Calculated properties

Formula	Symmetry	System	Functional	Remark	Surface energy γ [J/m²]
Co$_{4}$Fe$_{3}$Si	R-3m	(0001) surface	r²SCAN	-	2.63
BeGa2O4	Pnma	(121) surface	r2SCAN+U	-	1.54
NbRbTeO$_{6}$	Imma	(101) surface	r²SCAN	perhaps lowered by a distortion	1.11
Bi6FeNb3O18	P1	(10-1) surface	r²SCAN	-	0.80
stannite-type ZnCu$_{2}$SiTe$_{4}$	-	(102) surface	r²SCAN	-	0.40
Zr2Nb2C3	C2/m	(001) surface	r2SCAN+rVV10	-	2.59
ZnBeGe2N4	I-4	(211) surface	r²SCAN	may be polar	2.36
BaSrCeZrO6	P-1	(11-2) surface	r²SCAN	-	1.08